Ti2AlC (P63/mmc), Y migration by the vacancy mechanism, on Al's site, paired with a vacancy of Al by PBEsol on r2SCAN geometries (remark: the same calculation in r2SCAN missed its lab check) -> activation energy of diffusion at a fixed vacancy concentration 0.86 eV
SiO2 on (001)-oriented Si, Si atom (bonded to 3 O at 1.62 to 1.65 Å and 1 C at 1.83 Å; bonded to the added C; 3.2 Å into the amorphous SiO2 from the interface) at a Si dangling bond (backed by three O) with added CH3 (charge 0; 2.8 Å into the amorphous SiO2 from the interface) in a stack by PBEsol ΔSCF on HSE06 geometries (remark: atoms' shifts narrowly missed their lab check; one small model of the interface; the frozen core made Si's shifts 12% too large in test molecules; includes this model's interface dipole) -> core-level Si 2p binding-energy shift (relative to the mean line inside the Si without the defect) 2.80 eV, initial-state part of the Si 2p shift (relative to the mean line inside the Si without the defect) 0.72 eV, final-state (screening) part of the Si 2p shift (relative to the mean line inside the Si without the defect) 2.08 eV
CdSe (P63mc), wurtzite structure, in shear on (0001) along [1-100], other stresses relaxed by r²SCAN -> lowest phonon frequency (over a small supercell's wavevectors without the translations, negative if imaginary, at 24.5% shear strain) 0.43 THz
amorphous In-Ga-Zn oxide (In:Ga:Zn = 5:1:3), O atom (bonded to 2 In and 2 Zn at 1.99 to 2.28 Å), defect-free, quenched sample 5 by LAK on r2SCAN geometries (remark: such values missed their lab check; a learned potential made the glass) -> quadrupole coupling C_Q of ¹⁷O -1.53 MHz
reaction Si2H6* → SiH3SiH2* + H* on Si-terminated PtSi(011) (axes b < a < c) precovered with 4.4 PF3 per nm², 1.58 nm² surface supercell by rev-vdW-DF2 (remark: the layer has a lower arrangement that the search missed; the barrier may be too high, as the path starts above the reactants' lowest state; counts from the reactant's rearranged layer; the top may be too high, as its layer is in a higher form than the reactant's; the search may have missed a lower arrangement of the layer) -> Si-H distance in the transition state (breaking bond) 1.75 Å, magnitude of the transition state's imaginary frequency (rigid slab) 279 cm-1, net Bader charge on the adsorbate in the transition state -0.19 e, zero-point correction to the forward barrier -0.06 eV
glassy Ga2O3, Ga atom (bonded to 4 O; 2.54 Å from the defect) at interstitial H (charge -1; as a hydroxyl; nearest metals Ga at 2.4 Å, Ga at 2.4 Å, Ga at 2.5 Å, Ga at 3.0 Å and Ga at 3.2 Å) by LAK on r2SCAN geometries (remark: such values missed their lab check; a learned potential made the glass; metals trap two of the electrons) -> quadrupole coupling C_Q of ⁷¹Ga 17.7 MHz
subsurface interstitial H under the Si-terminated C49-TiSi2(021) surface, axes a < c < b, the most weakly bound atom of an adsorbed layer of 9.8 H atoms/nm² (8 per cell), with the others left on the surface, most stable site 2.37 to 4.73 Å deep by rev-vdW-DF2 (remark: the real surface would probably be partly covered by its own adatoms; metastable, as a structure with another adatom moved lies lower) -> vibrational frequency of H in the fixed host (lowest of three modes) 857 cm⁻¹, vibrational frequency of H in the fixed host (middle of three modes) 945 cm⁻¹, vibrational frequency of H in the fixed host (highest of three modes) 1229 cm⁻¹
bare monoclinic ZrO2(-111), surface Zr atom (bonded to 6 O, and to Cl of the adsorbate; 0.8 Å below the adsorbate-free surface's top heavy atom; one of 3 alike) beside the adsorbed product of the step SiCl3* → SiCl2* + Cl* (earlier: Si2Cl6 dissociates at its bond to SiCl3; SiCl3 = trichlorosilyl), coverage 0.75 per nm² by HSE06 ΔSCF on r2SCAN+rVV10 geometries (remark: its lab check passed, but had no case like this; the product may have lower forms; less sure for a transition metal in a compound) -> core-level Zr 3d5/2 binding-energy shift (relative to the substrate's own line) -0.12 eV
one Ar atom on free-standing monolayer 1H-MoS2 with two S vacancies, one in each face and as close as they can be by RPBE-D3(0) on r2SCAN+rVV10 geometries (remark: r2SCAN+rVV10 missed its lab check on the few such cases measured; bonds of the sheet break open; new bonds form within the sheet; partly strain, at r2SCAN+rVV10's lattice constant) -> energy relative to the free gas (at the transition state for passing through) 6.77 eV, barrier to pass through the sheet from its physisorption well 6.91 eV
outward diffusion of N at the stepped Ru(10-15) surface, the most weakly bound atom of an adsorbed layer of 9.9 N atoms/nm² (10 per cell), with the others left on the surface, from its most stable site up to 2.15 Å deep to that on the surface by BEEF-vdW on rescaled rev-vdW-DF2 geometries (remark: not checked against measurements; the saddle leads to a state with another adatom moved) -> overall barrier (without zero-point energy) 1.41 eV
wurtzite ZnO, oxygen-site arsenic (As_O), N↑ − N↓ equivalent to 1 μB at q = 0 and 0 μB at q = -1 by HISS (remark: such barriers missed their lab check, and real ones can be far lower) -> classical capture barrier from the configuration-coordinate curves (electron capture at charge 0) 0.02 eV, Marcus capture barrier (electron capture at charge 0) 0.02 eV, Marcus capture barrier (hole capture at charge -1) 1.13 eV
cadmium-doped c-BN (F-43m) (Cd on 1.56% of B sites, 1.3×10²¹ Cd atoms per cm³), periodic dopants in charge state q = 0, undoped lattice parameters from r2SCAN, w/o SOC by HSE06 on r2SCAN geometries (remark: not checked against measurements) -> shift of the conduction band edge on doping (aligned at the host's cores) 0.079 eV, spectral weight kept by the conduction band edge 96 %, share of the conduction band edge on Cd 2.9 %, spin splitting of the conduction band edge (minority minus majority) 0.006 eV
zinc blende AlN with In on 16.7% of the cation sites and La on 16.7% of the cation sites, stress-free, one quasi-random Al32In8La8N48 cell by HSE06 on r2SCAN+rVV10 geometries (remark: this method missed its lab check) -> calculated band gap (counting any defect levels) 2.84 eV
α-GaN, gallium-site gold (Au_Ga), charge +1, spin 3/2, about C3v symmetry, nucleus: Ga with 4 N at 1.94 to 1.95 Å, 5.52 Å from the atom with the most spin, mean of 3 alike by PBEsol on HSE06 geometries -> quadrupole coupling eQVzz/h of ⁶⁹Ga 1.81 MHz, net spin on the atom (in its Voronoi cell) -0.001 electrons
hafnon (HfSiO4), hafnium-site titanium (Ti_Hf), charge -2, spin 1, about Cs symmetry, nucleus: O with 1 Si at 1.60 Å, 1 Hf at 2.15 Å and 1 Ti at 2.19 Å, 2.19 Å from the atom with the most spin, mean of 2 alike by PBEsol on HSE06 geometries -> isotropic ¹⁷O hyperfine coupling a 3.46 MHz, axial ¹⁷O hyperfine coupling b (A∥ = a + 2b) 0.35 MHz, quadrupole coupling eQVzz/h of ¹⁷O -2.56 MHz, net spin on the atom (in its Voronoi cell) 0.023 electrons
bare rutile-phase SnO2(110) slab, ligand transfer O* + Htfac → O-H* + tfac* (tfac = trifluoroacetylacetonate), which hands tfac to a top Sn atom (originally bonded to 5 O), surface unit cell of 1.29 nm² by r2SCAN+rVV10 (remark: not checked against measurements; a higher saddle may lie on the way; no saddle was found; sensitive to the slab's thickness; the barrier from the intact adsorbed state is unknown) -> activation barrier (from the start of the path) 0.00 eV
α-cristobalite SiO2(101) with 4.9 single silanols per nm², band of the torsion of OH bonded to Hf (one mode per cell) at the reacting site after the step Hf-O-H* + TiCl4 → Hf-O-TiCl3* + HCl (earlier: HfCl4 binds at O-H and loses Cl as HCl, then H2O replaces the grafted group's Cl with OH, releasing HCl (three times)), 1.6 nm² cell by rev-vdW-DF2 (remark: not checked against measurements; the product may have lower forms; less sure, as it couples to atoms that were held) -> infrared intensity (per cell, field normal to the surface) 13 km/mol
amorphous-state HfOF2, reaction Hf* + F* + HCOOH(g) → Hf(HCOO)* + HF(g) at a top Hf atom (originally bonded to 6 F), surface unit cell of 1.39 nm² by RPBE//r2SCAN+rVV10 (remark: not checked against measurements; one site of one small amorphous model) -> reaction energy of the ligand's uptake 0.33 eV
HfZrO4 (Pc), oxygen-site nitrogen next to oxygen-site nitrogen (N_O–N_O), polar orthorhombic phase, Hf and Zr in alternate (001) planes, charge -1, spin 1/2, on the O site with 2 Hf and 1 Zr at a mean 2.11 Å and the O site with 2 Hf and 2 Zr at a mean 2.19 Å, about C1 symmetry, nucleus: Zr with 5 O at 2.06 to 2.29 Å and 2 N at 2.09 to 2.21 Å, 2.21 Å from the atom with the most spin by r2SCAN on HSE06 geometries (remark: this charge is never the stable one; the isotropic part lacks core polarization; in a test radical the isotropic part was over 25% off the all-electron value) -> axial ⁹¹Zr hyperfine coupling b (A∥ = a + 2b) -0.23 MHz
β-Si3N4(0001), bare and reconstructed, one impact of a neutral 15 eV Ar atom, normal incidence, impact line 1.78 Å from a N atom 0.8 Å below the top and 0.46 Å from a Si atom 1.9 Å below the top, slab at 0 K by r2SCAN molecular dynamics (remark: not checked against measurements; one trajectory, not a mean) -> number of the slab's bonds left broken 0.00
monoclinic (P21/c) ZrO2 with Ga on 12.5% of the cation sites and compensating vacancies on 3.12% of the O sites, clamped to the polar phase's (111) plane at 0% biaxial strain, in its own lowest orientation, one quasi-random Zr28Ga4O62 cell by r²SCAN (remark: not checked against measurements; the polar phase is strongly distorted; the monoclinic phase is strongly distorted) -> energy relative to the polar Pca21 film 16.9 meV per formula unit
bare (111)-oriented palladium surface, surface Pd atom (bonded to 9 Pd, and to C of the adsorbate; 0.2 Å above the adsorbate-free surface's top heavy atom) beside intact adsorbed Mo(CO)6, at a coverage of 0.95/nm² by r2SCAN on r2SCAN+rVV10 geometries (remark: at best metastable, as a reacted form is lower) -> Bader charge of Pd (ground state) 0.06 e, Bader charge of Pd (with the core hole, counting its charge) 0.25 e
Pt (Fm-3m), free-standing 1.13 nm thick (111) film, slab of 5 atomic layers, ordered Cl adlayer (7.5 atoms/nm²) on the top surface by GGA-PBEsol (remark: this method missed its lab check on elements' work functions) -> work function (mean of the top and bottom faces) 5.87 eV
vacancy-compensated layered hexagonal Zn0.67Mg0.33O (buckling fixed at zero, 8.33 cation% Na, 4.17% of O sites vacant), zero stress, one Zn28Mg16Na4O46 special quasirandom structure (SQS) by r2SCAN+rVV10 -> effective coordination number of Zn 4.5, mean bond length of Zn 2.034 Å, effective coordination number of Mg 4.6, mean bond length of Mg 2.022 Å, effective coordination number of Na 3.8, mean bond length of Na 2.170 Å